First-principles data

gas-phase dissociative ionization e⁻ + TiCp(NMe2)3 → Ti(NMe2)3⁺ + Cp + 2 e⁻ / r2SCAN-D4//ωB97X-D3(BJ) (remark: not checked against measurements) / thermochemical threshold energy at 0 K 8.76 eV
the gas-phase dissociative ionization e⁻ + BCl3 → BCl2⁺ + Cl + 2 e⁻ / CCSD(T)//ωB97X-D3(BJ) (remark: not checked against measurements) / thermochemical threshold energy at 0 K 12.39 eV
gas-phase EI fragmentation pathway ZnCl2(C2H4) + e⁻ → [ZnCl2]⁺ + C2H4 + 2e⁻ / CCSD(T)//ωB97X-D3(BJ) (remark: not checked against measurements) / thermochemical threshold energy at 0 K 12.10 eV
SiF2⁻ + NH2 channel of dissociative attachment to SiF2(NH2) in the gas phase / r2SCAN-D4//ωB97X-D3(BJ) (remark: not checked against measurements) / thermochemical threshold energy at 0 K 2.24 eV
gas-phase dissociative electron attachment e⁻ + InH2Me → InH2⁻ + CH3 / B2GP-PLYP-D3(BJ)//ωB97X-D3(BJ) (remark: not checked against measurements) / thermochemical threshold energy at 0 K 1.36 eV
gas-phase ion-pair formation e⁻ + SiHMe(OEt) → SiH(OEt)⁺ + CH3⁻ + e⁻ / CCSD(T)//ωB97X-D3(BJ) (remark: not checked against measurements) / thermochemical threshold energy at 0 K 10.49 eV
gas-phase dissociative electron attachment e⁻ + GeCl4(PMe3) → GeCl3(PMe3) + Cl⁻ / PBE0-D3(BJ)//ωB97X-D3(BJ) (remark: not checked against measurements) / thermochemical threshold energy at 0 K -0.37 eV
gas-phase dissociative ionization e⁻ + RuMeF2 → RuF2 + CH3⁺ + 2 e⁻ / PBE0-D3(BJ)//ωB97X-D3(BJ) (remark: not checked against measurements) / thermochemical threshold energy at 0 K 12.00 eV
IrH(CO)3⁻ + CO channel of dissociative attachment to IrH(CO)4 in the gas phase / ωB97M-V//ωB97X-D3(BJ) (remark: not checked against measurements) / thermochemical threshold energy at 0 K -0.19 eV
gas-phase ion-pair formation e⁻ + GeF4(NHMe2) → GeF3(NHMe2)⁺ + F⁻ + e⁻ / ωB97M-V//ωB97X-D3(BJ) (remark: not checked against measurements) / thermochemical threshold energy at 0 K 8.45 eV
gas-phase dissociative electron attachment e⁻ + Rh(EtCp)(CO)2 → Rh(EtCp)(CO)⁻ + CO / PBE0-D3(BJ)//ωB97X-D3(BJ) (remark: not checked against measurements) / thermochemical threshold energy at 0 K 0.96 eV
the gas-phase ion-pair formation e⁻ + AlH2(SMe) → AlH2⁺ + SMe⁻ + e⁻ / PBE0-D3(BJ)//ωB97X-D3(BJ) (remark: not checked against measurements) / thermochemical threshold energy at 0 K 9.28 eV
the gas-phase dissociative ionization e⁻ + EtPO3H2 → CH3CH2P(O)OH⁺ + OH + 2 e⁻, parent molecule: ethylphosphonic acid / CCSD(T)//ωB97X-D3(BJ) (remark: not checked against measurements) / thermochemical threshold energy at 0 K 12.50 eV
the gas-phase dissociative ionization e⁻ + n-C3F7 → C2F5⁺ + CF2 + 2 e⁻, parent molecule: heptafluoropropyl radical / r2SCAN-D4//ωB97X-D3(BJ) (remark: not checked against measurements) / thermochemical threshold energy at 0 K 11.73 eV
F-loss channel forming SO⁻ in DEA to gaseous SOF / B2GP-PLYP-D3(BJ)//ωB97X-D3(BJ) (remark: not checked against measurements) / thermochemical threshold energy at 0 K 2.52 eV
the gas-phase dissociative electron attachment e⁻ + CuCp(C2Me2) → Cu(C2Me2)⁻ (as loosely held pieces) + Cp, C2Me2: 2-butyne / r2SCAN-D4//ωB97X-D3(BJ) (remark: not checked against measurements) / thermochemical threshold energy at 0 K 2.94 eV
gas-phase dissociative electron attachment e⁻ + HfCl(NMe2)2 → Hf(NMe2)2 + Cl⁻ / B2GP-PLYP-D3(BJ)//ωB97X-D3(BJ) (remark: not checked against measurements) / thermochemical threshold energy at 0 K 1.71 eV
the gas-phase dissociative electron attachment e⁻ + AsF4 → AsF3 + F⁻ / B2GP-PLYP-D3(BJ)//ωB97X-D3(BJ) (remark: not checked against measurements) / thermochemical threshold energy at 0 K -1.94 eV
gas-phase dissociative ionization e⁻ + HfMe3 → HfMe2⁺ + CH3 + 2 e⁻ / ωB97M-V//ωB97X-D3(BJ) (remark: not checked against measurements) / thermochemical threshold energy at 0 K 9.50 eV
the gas-phase dissociative electron attachment e⁻ + GeF(NH2) → GeF⁻ + NH2 / CCSD(T)//ωB97X-D3(BJ) (remark: not checked against measurements) / thermochemical threshold energy at 0 K 2.93 eV
the gas-phase dissociative ionization e⁻ + GeH3(tBu) → GeH3⁺ + tBu + 2 e⁻ / r2SCAN-D4//ωB97X-D3(BJ) (remark: not checked against measurements) / thermochemical threshold energy at 0 K 10.78 eV
gas-phase dissociative electron attachment e⁻ + nBuOH → CH3CH2CH2CHOH + H⁻, parent molecule: 1-butanol / ωB97M-V//ωB97X-D3(BJ) (remark: not checked against measurements) / thermochemical threshold energy at 0 K 3.23 eV
gas-phase DEA reaction AsFBr2 + e⁻ → AsFBr + Br⁻ / ωB97M-V//ωB97X-D3(BJ) (remark: not checked against measurements) / thermochemical threshold energy at 0 K -0.63 eV
electron-induced dipolar dissociation of gaseous BFBr2 into Br⁻ and BFBr⁺ / B2GP-PLYP-D3(BJ)//ωB97X-D3(BJ) (remark: not checked against measurements) / thermochemical threshold energy at 0 K 8.68 eV